{"formula": "bare θ-TaN(0001), ending in Ta", "case": "surface Ta atom (bonded to 3 N, and to C of the adsorbate; level with the adsorbate-free surface's top heavy atom) beside reacted HCOOH (split into CH2O (on Ta) and O (on Ta)), adsorbate coverage of 1.12 per nm²", "xc": "r2SCAN+rVV10", "remark": "the surface is metastable, as it has a lower form; other products may be lower", "shortest bond length Ta-N [Å]": 2.23, "longest bond length Ta-N [Å]": 2.26, "bond length Ta-C (to the adsorbate) [Å]": 2.18}